With r2SCAN, we obtain for CuOCl (space group No. 33) (remark: doubtful: it includes the strain energy of another functional's geometry) a formation energy of -0.50 eV/atom.
With TPSS, we obtain for HfVCSi (space group No. 160) (remark: doubtful: it includes the strain energy of another functional's geometry) a formation energy of -0.55 eV/atom.
With BEEF-vdW, we obtain for MnNi2 (space group No. 71) (remark: not the ground state; doubtful: it relaxed to a cell whose proportions differ from the given one's by over 8%) a formation energy of -0.04 eV/atom.
Calculations on Ni9In2GaN3 (space group No. 164) with LDA (remark: doubtful: it includes the strain energy of another functional's geometry) yield a formation energy of -0.34 eV/atom.
With PBEsol, we obtain for TiRu2Al5 (space group No. 47) a formation energy of -0.41 eV/atom.
With PBEsol, we obtain for MgPt6Ga (space group No. 123) a formation energy of -0.51 eV/atom.
With BEEF-vdW, we obtain for La4CoBi2 (space group No. 65) a formation energy of -0.60 eV/atom.
Calculations on K2CaTiSe4 (space group P-1) (P-1 order) with PBEsol yield a formation energy of -1.38 eV/atom.
Calculations on Li2GeO3 (lithium metagermanate) (space group No. 44) with SOGGA (remark: doubtful: it includes the strain energy of another functional's geometry) yield a formation energy of -1.97 eV/atom.
With PBEsol, we obtain for Al2CS (space group No. 122) a formation energy of -0.57 eV/atom.
With RPA@r2SCAN, we obtain for Si2BGe (space group No. 12) (remark: doubtful: a label or description may not fit the structure that was computed) a formation energy of 0.99 eV/atom.
Calculations on Cd2Hg4S3Se3 (space group No. 156) with HSE06 yield a formation energy of -0.41 eV/atom.